Formula	Space group	System	Method	Remark	E_int of the pair (< 0 for attraction) [eV]
triclinic Mo2TiWSe7S	P1	middle dopant–dopant configuration	rev-vdW-DF2	doubtful: it includes the strain energy of another functional's geometry	0.035
Al7GeC4O4	R3m	middle pair	rMS-RPBEl	doubtful: it includes the strain energy of another functional's geometry	-1.496
triclinic Ir4SeO7	P1	middle dopant–dopant configuration	HSE12s	doubtful: it includes the strain energy of another functional's geometry	-0.758
monoclinic Zn2Al10Ga3P6As9	Cm	far configuration	PET-OMAD-S+D3(BJ) (machine-learned potential)	-	0.302
Y8SbB18	R3m	middle pair	PET-OMat-S (machine-learned potential)	-	0.336
In7PbO12	P1	close pair	r2SCAN+SOC	doubtful: it includes the strain energy of another functional's geometry	-0.480
tetragonal PbAl7Ir4Ta4	I4/mmm	middle dopant–dopant configuration	r2SCAN meta-GGA	doubtful	-0.179
triclinic NiZr6Si5	P-1	far configuration	HSE06 hybrid DFT	doubtful: it includes the strain energy of another functional's geometry	0.170
Al2In13Ga9Se24	P31m	close pair	r2SCAN+D4	-	0.224
Gd6AsO8	Cm	close pair	HSE06 hybrid DFT	doubtful: it includes the strain energy of another functional's geometry	-7.880
triclinic Sn2Al19Pt28La7	P1	far configuration	optB88-vdW	doubtful: it includes the strain energy of another functional's geometry	-1.359
monoclinic MoZr5Hf2C4N4	Cm	far configuration	SG4	doubtful: it includes the strain energy of another functional's geometry	0.510
rhombohedral Mo13Ti13Si2C24	R3	close dopant pair	HISS	doubtful: it includes the strain energy of another functional's geometry	-3.569
In7Al28As12S2Sb21	P1	middle pair	HSE06 hybrid DFT	doubtful: it includes the strain energy of another functional's geometry	0.019
tetragonal Fe2Zn25Se27	I-4m2	middle dopant–dopant configuration	DFT (PBEsol)	doubtful: the cells may differ in a second way, such as a distortion that only some of them made, so their differences needn't come from the stated change	-0.043
tetragonal Cu8FeBe7	I4/mmm	close dopant pair	HISS	doubtful: it includes the strain energy of another functional's geometry	-0.770
triclinic Bi3Sb9Se10Cl2Te6	P1	close dopant pair	MACE-MPA-0+D3(BJ) (machine-learned potential)	-	-0.199
tetragonal Sc6YSe7S	P-4m2	middle dopant–dopant configuration	DFT-LDA	doubtful: it includes the strain energy of another functional's geometry	0.244
tetragonal Ga2Ag4LaCa5	P4/mmm	middle dopant–dopant configuration	TM	doubtful: it includes the strain energy of another functional's geometry	-0.056
Sc7TaAg4Zn4	C2/m	far pair	BEEF-vdW	doubtful: it includes the strain energy of another functional's geometry	-0.021
orthorhombic PbMg7Ge4	Imm2	middle dopant–dopant configuration	PET-OMat-S (machine-learned potential)	doubtful: the cells may differ in a second way, such as a distortion that only some of them made, so their differences needn't come from the stated change	-0.737
monoclinic ordered Cu2ZnSiTe0.5Se3.5	Cc	middle dopant–dopant configuration	vdW-DF2	doubtful: it includes the strain energy of another functional's geometry	-0.052
triclinic Ta2Sr4PN5	P1	close dopant pair	HSE12s	doubtful: it includes the strain energy of another functional's geometry	-0.718
monoclinic Tl2W9Si16	C2	middle dopant–dopant configuration	DFT (PBEsol)	doubtful	-0.420
tetragonal ordered Mg2.5Zn6.5Pt10Sn	I4	close dopant pair	HSE06 hybrid DFT	doubtful: it includes the strain energy of another functional's geometry	0.223
monoclinic Sn6Ti3S6P2Se10	Cm	far configuration	HSE06+D3(BJ)	doubtful: it includes the strain energy of another functional's geometry	-0.835
triclinic Ir4Mo11La	P1	middle dopant–dopant configuration	MS1	doubtful: it includes the strain energy of another functional's geometry	-1.378
triclinic Al2In5SiSb6	P1	close dopant pair	SCAN+rVV10	doubtful: it includes the strain energy of another functional's geometry	0.187
triclinic AlGa7SiAs7	P1	far configuration	DFT-LDA	doubtful: it includes the strain energy of another functional's geometry	0.183
rhombohedral W15Li	R-3m	far configuration	GFN1-xTB (tight binding)	doubtful: it includes the strain energy of another functional's geometry	0.201
monoclinic ordered Hf1.75Ti0.25Ir	Cm	close dopant pair	DFT (PBEsol)	doubtful: the cells may differ in a second way, such as a distortion that only some of them made, so their differences needn't come from the stated change	-0.222
triclinic Ti2Hf2Pb4SeO11	P1	middle dopant–dopant configuration	r2SCAN meta-GGA	-	-1.054